The vacancy left by removing a top Ga atom (originally bonded to 3 F and 2 O) and 3 F on fluorinated β-Ga₂O₃(010) with 11.6 F/nm² (surface area of 1.37 nm² per cell) was studied in RPBE//r2SCAN+rVV10 (remark: not checked against measurements; the surface is metastable, as it has a lower form), where its change in energy once the other metal atoms can change sites equals -0.64 eV.